clean Ru(0001) surface, surface Ru atom (bonded to 9 Ru, and to I of the adsorbate; level with the adsorbate-free surface's top heavy atom; one of 8 alike) beside intact adsorbed HfI4, θ = 0.99 nm⁻² by r2SCAN on r2SCAN+rVV10 geometries (remark: partly dissociated, with a bond stretched by over 18%) => atoms-in-molecules (AIM) charge on Ru in the ground state -0.01 e, net Bader charge of the core-ionized ruthenium atom, core-hole charge included -0.28 e, range of initial-state Ru 3d5/2 core-level shifts among like atoms (max − min) 0.08 eV